First-principles data

compound & symmetry & case & method & result \\
\hline
rhombohedral ordered Ba$_{0.5}$Sr$_{0.5}$Zn & R3m & La$_{Ba}$, 1/7 substitution & HSE12 & density of states within about 0.4 eV of the Fermi level 0.745 states/eV per atom \\
Hf2TiInC & P4/mmm & - & HSE06 & density of states within about 0.4 eV of the Fermi level 0.502 states/eV per atom \\
tetragonal TaW$_{4}$Ge$_{2}$Si$_{8}$ & I4/mmm & Al$_{Si}$ (site 2 of 4), doped with 6.25% aluminum & PBEsol & density of states within about 0.4 eV of the Fermi level 0.214 states/eV per atom \\
orthorhombic ordered In$_{0.25}$Ga$_{0.75}$P$_{0.75}$Sb$_{0.25}$ & Pmm2 & neutral Ga$_{i}$, supercell of 32 atoms & PBEsol & density of states within about 0.4 eV of the Fermi level 0.245 states/eV per atom \\
rhombohedral ferric oxide & R$\bar{3}$c & Co$_{Fe}$, 1/16 substitution & PBEsol & density of states within about 0.4 eV of the Fermi level 0.720 states/eV per atom; spin polarisation near the Fermi level -76.75 %; net spin moment of the cell 15 μB; largest spin moment on one atom 0.952 μB \\
orthorhombic BaCu$_{3}$O$_{4}$ & Cmmm & Gd$_{Ba}$, 1/4 substitution & PBEsol & density of states within about 0.4 eV of the Fermi level 0.333 states/eV per atom; spin polarisation near the Fermi level -0.55 %; largest spin moment on one atom 6.866 μB \\
tetragonal Y$_{2}$Pd$_{3}$CuGa$_{4}$ & P$\bar{4}$m2 & neutral v$_{Y}$, supercell of 30 atoms & HSE06 & density of states within about 0.4 eV of the Fermi level 0.456 states/eV per atom \\
orthorhombic SrIr$_{2}$GaSn & Cmme & Sb$_{Sn}$, 1/6 substitution & r²SCAN & density of states within about 0.4 eV of the Fermi level 0.419 states/eV per atom \\